DFT results

Se1 Te1 Zr1, nanosheet, biaxial strain ε∥ = -3% by r2SCAN meta-GGA (remark: doubtful) => electron work function 4.9 eV
Cl1 Fe2 Sb1, nanosheet, at the lattice parameters of Fe2AsCl by GGA-PBE (remark: doubtful) => electron work function 4.9 eV
TiSe2, sheet, +1.2% biaxial strain in its plane by GGA-PBEsol => electron work function 5.4 eV
TaSe2, sheet by optB86b-vdW => electron work function 4.8 eV
Pt2 S1 Te1, nanosheet by r2SCAN meta-GGA (remark: doubtful) => electron work function 4.7 eV
As1 Ge2 V1, nanosheet, biaxial strain ε∥ = -1% by GGA-PBEsol => electron work function 4.5 eV
H1 Sb1 Se2 Sr1, nanosheet by GGA-PBEsol => electron work function 4.8 eV
Pt1 S1 Te3 Ti1, nanosheet, biaxial strain ε∥ = -0.75% by GGA-PBE (remark: doubtful) => electron work function 4.4 eV
Mo1 Se4 Sn1, nanosheet by r2SCAN meta-GGA => electron work function 5.4 eV
CuI2, sheet by r2SCAN+rVV10 => electron work function 6.0 eV
Pt1 S1 Te1, nanosheet by r2SCAN meta-GGA (remark: doubtful) => electron work function 4.0 eV
Hf1 S1 Te1, nanosheet by GGA-PBE (remark: doubtful) => electron work function 4.6 eV